Simulation summary

Ba2TiRuO6 (Amm2) by GGA-PBE → mean atomic volume 13.0 Å³ per atom
YInGa2O6 (R3) by GW (G0W0 from PBE) → theoretical minimum vertical band gap 4.149 eV
Pd7Se2 (P21/c), -1.2% biaxial strain in the (010) plane by GGA-PBEsol → mean density of states in a window of roughly ±0.4 eV centred on E_F 0.561 states/eV per atom, strain energy 2.161 meV/atom, mean in-plane stress σ_∥ (positive = tensile) -1.858 GPa
C40 VSi2 (P6422), -4.5% uniaxial strain along [11-20] by r²SCAN → theoretical VBM–CBM gap 0.00 eV; vs measured: unstrained VSi2 (P6222): band gap = 0 eV (a metal, no gap)